First-principles data

Within r2SCAN ΔSCF, an O atom (neighbours Ga at 1.97 Å (which has 4 O), Zn at 2.03 Å (5 O), In at 2.09 Å (5 O), In at 2.33 Å (4 O); 2.39 Å from the defect) at an O vacancy (charge 0; the missing O was bonded to 1 In, 2 Ga and 1 Zn; nearest metals In at 1.6 Å, Zn at 2.0 Å, Ga at 2.3 Å, Ga at 2.5 Å and Ga at 2.8 Å) in amorphous-phase InGaZnO₄ (remark: not checked against measurements; a learned potential made the glass) is found to have an O 1s XPS binding energy shift vs. the mean over O atoms in the defect-free film of -0.15 eV.